Computed values

| crystal | space group | system | experimental value | theory | remark | result |
|---|---|---|---|---|---|---|
| BaFeO6I | P312 | (11-20) surface, 5.2 Å film | - | r²SCAN | not the ground state | calculated bandgap 0.76 eV |
| Zn3Se2Te | I-4m2 | - | - | LDA | doubtful: it includes the strain energy of another functional's geometry | formation energy per atom -0.56 eV/atom |
| V3Co13 | Amm2 | neutral H interstitial, 32-atom cell, V-rich | - | PET-OMat-S (machine-learned potential) | - | defect formation energy -0.08 eV |
| TiGaAl | I41/amd | Nb substituting for Ti, 1 in 8 | - | HISS | - | density of states within about 0.4 eV of the Fermi energy 0.322 states/eV per atom |
| Fe3Pt2 | - | slab cut parallel to the (001) plane, about 9 Å thick ({100} on the underlying cubic axes), with Co for the outermost Fe | - | MVS | - | magnetic moment per atom 1.64 μ_B/atom |
| hexagonal tantalum | No. 194 | (0001) slab, 13.7 Å film | Ta (Im-3m): mean surface energy = 2.5 J/m² (solid-vapor, at the melting point) | rev-vdW-DF2 | doubtful: it includes the strain energy of another functional's geometry | surface formation energy 3.65 J/m2 |
| orthorhombic potassium monophosphide | No. 19 | (100) slab, 9.0 Å film | - | PBEsol | - | E_vac − E_VBM 2.56 eV |
| orthorhombic Pd3S | No. 63 | Sb-on-Pd substitution (10-fold site), 2.08% Sb | - | HSE06 | doubtful: the average over energy may be far from the value at the Fermi level itself, and can even change the other way | density of states within about 0.4 eV of the Fermi energy 0.322 states/eV per atom |